Crystal & Space group & Case & Method & Remark & Result \\
\hline
B2 nickel monoaluminide & Pm$\bar{3}$m, no. 221 & Cd dopant on an Al site ($\mathrm{Cd_{Al}}$) & r2SCAN meta-GGA & not checked against measurements & trace of the relaxation volume tensor 6.3 Å³; strain derivative of the formation energy under tensile biaxial strain in the (001) plane -50 meV/%; strain coefficient of the formation energy for uniaxial stress along [100], tension positive -15 meV/% \\
Ti(CH$_3$)$_2$ adspecies on the Si termination of C54 TiSi$_2$(111) & - & - & rev-vdW-DF2 & - & Bader charge on the adsorbate (net) 0.24 e; ΔΦ$_{ads}$ at an area of 1.36 nm² per adsorbate -0.18 eV; highest harmonic vibrational frequency of the adsorbate 3021 cm⁻¹ \\
fluorinated β-Ga2O3(010), with 11.6 F per nm² & - & ligand transfer F* + HCOOH → HCOO* + HF, which hands HCOO to a top Ga atom (originally bonded to 3 F and 2 O), 1.37 nm² cell & transition-state theory on HSE06-D3(BJ)//r²SCAN+rVV10 & r2SCAN+rVV10 missed its lab check on barriers; a lower path may exist; the barrier may be largely the molecule's release from another site; the saddle may be that of another motion; the surface is metastable, as it has a lower form & common logarithm of the reaction frequency per free site in s⁻¹ at 350 °C, gas supplied at 1 Torr 4.1; log10(k/s⁻¹) from the adsorbed state at 150 °C 1.0; log10(k/s⁻¹) from the adsorbed state at 250 °C 3.3; log10(k/s⁻¹) from the adsorbed state at 350 °C 4.8 \\
AlB2-type magnesium diboride & P6/mmm, no. 191 & (11$\bar{2}$0)-oriented single crystal, current direction [0001], completely diffuse boundary scattering at the surfaces & r²SCAN + a Boltzmann size-effect model & not checked against measurements; its bulk resistivity comes from a calculation that missed its lab check & film resistivity ρ at t = 5 nm, T = 295 K 16.3 μΩ cm; film resistivity ρ at t = 10 nm, T = 295 K 11.6 μΩ cm; film resistivity ρ at t = 20 nm, T = 295 K 8.87 μΩ cm \\
wurtzite Al$_{0.67}$Sc$_{0.33}$N(0001) film sandwiched between two Al(111) electrodes under short-circuit boundary conditions & - & 8 cation planes thick, ordered alloy with zigzag chains of the rarer cation, fcc Al strained to fit the film, abrupt single-domain model, with 2/3 N added for each outermost cation at its top interface, polarized away from the top interface & TASK on r²SCAN+rVV10 geometries & not checked against measurements; an electrode reconstructed; an electrode reconstructed in the reference capacitor & Φ$_n$(top interface) − Φ$_n$(stoichiometric top interface) 0.04 eV \\
gas-phase reaction WEt5 → WEt4 + Et & - & - & ωB97M(2)//PBE0-D3(BJ) & - & reaction enthalpy for bond cleavage at 298 K 177.5 kJ mol⁻¹ \\
unsupported (011) nanosheet comprising 10 cationic layers of orthorhombic Pca21-HfO$_2$ & - & polar axis along c, clean surfaces & one-shot HSE06 on r²SCAN+rVV10 orbitals and geometries & not checked against measurements & polymorph energy of the bulk from which the slab was cut, measured from the monoclinic (P21/c) bulk 71.9 meV per cation \\
gas-phase reaction Hf(iBu)Cl3 → HfHCl3 + Me2C=CH2 & - & - & ωB97M(2)//PBE0-D3(BJ) & not checked against measurements & reaction enthalpy change, ΔH$_{rxn}$ (298 K) 126.2 kJ mol⁻¹ \\